Calculated properties

KCuTe, slab cut parallel to the (11-20) plane, film thickness ~11 Å, plane indexed on the ordered lattice, Rb replacing the outermost K atoms; HISS; electron affinity: 1.95 eV
orthorhombic ordered Sn₀.₂₅Si₀.₂₅Ge₀.₅ (010) surface in Pmc2₁, #26, H-terminated 21.3 Å slab; DFT (PBEsol); electron affinity: 3.99 eV
monoclinic In₃Ga₃SeTe₅ in Cm, #8, free-standing 2D crystal, 1L; rVV10 (remark: doubtful); electron affinity: 4.04 eV
SiN2 in Pa-3, (001) surface, 11.1 Å film; HSEsol; electron affinity: 1.95 eV